Computed values

1. zircon-type hafnium silicate: r2SCAN meta-GGA magnetic moment per atom 0.00 μB/atom
2. Ba2 Cu2 Ga1 (Immm): DFT (PBEsol) magnetic moment per atom 0.00 μB/atom
3. B1 Na1 O5 Te1 (Pna2$_{1}$): r2SCAN meta-GGA magnetic moment per atom 0.00 μB/atom
4. KBa7Ni9Ru3Zn4GeAs15 (Pmm2): r2SCAN meta-GGA magnetic moment per atom 0.02 μB/atom
5. Ga$_{5}$V$_{4}$O$_{16}$(AsO$_{4}$)·H$_{2}$O (P1): r2SCAN meta-GGA magnetic moment per atom 0.00 μB/atom
6. N3 Sc1 Zr2 (Pnma): r2SCAN meta-GGA magnetic moment per atom 0.00 μB/atom
7. geikielite (MgTiO3) (R-3): HSE06 hybrid DFT magnetic moment per atom 0.00 μB/atom
8. Bi2 C6 Cs2 Te2 Zr9 (R$\bar{3}$): DFT (PBEsol) magnetic moment per atom 0.00 μB/atom
9. O7 Re1 V1 Zn1 (P$\bar{3}$): r2SCAN+rVV10 magnetic moment per atom 0.00 μB/atom
10. Ca4 La1 N1 O4 (I4/m): HSE06 hybrid DFT magnetic moment per atom 0.00 μB/atom
11. As1 Mg1 Tl1 (P2$_{1}$/m): r2SCAN meta-GGA magnetic moment per atom 0.00 μB/atom
12. Ga2 Ni1 Rh1 Sr1 (P4/nmm): DFT-LDA magnetic moment per atom 0.00 μB/atom
13. Ag3 S4 V1 (P$\bar{4}$3m): r2SCAN meta-GGA magnetic moment per atom 0.00 μB/atom
14. LiGaNb2O4 (P63/mmc): r2SCAN meta-GGA magnetic moment per atom 0.00 μB/atom
15. F2 Hg3 O2 (P4$_{2}$/mbc): r2SCAN meta-GGA magnetic moment per atom 0.00 μB/atom
16. Cd2 Co1 Mn1 O10 Si2 (P$\bar{1}$): r2SCAN meta-GGA magnetic moment per atom 0.00 μB/atom
17. In15 K15 Mg1 O32 Sn1 (Cm): r2SCAN meta-GGA magnetic moment per atom 0.00 μB/atom
18. Al2 Li2 Pt1 (P$\bar{3}$m1): r2SCAN meta-GGA magnetic moment per atom 0.00 μB/atom
19. Pd1 Tc1 (P$\bar{6}$m2): r2SCAN meta-GGA magnetic moment per atom 0.00 μB/atom
20. ordered Hg$_{0.5}$Cd$_{0.5}$As$_{2}$ (F222): r2SCAN+rVV10 magnetic moment per atom 0.00 μB/atom
21. gadolinium scandate (Pnma): BEEF-vdW magnetic moment per atom 0.00 μB/atom
22. Ti3TaNi12 (P-6m2): r2SCAN meta-GGA magnetic moment per atom 0.00 μB/atom
23. K2AuTaO4 (P4/mmm): r2SCAN meta-GGA magnetic moment per atom 0.00 μB/atom
24. Al4 Ba6 Ir1 O15 Sc1 (Pc): r2SCAN meta-GGA magnetic moment per atom 0.00 μB/atom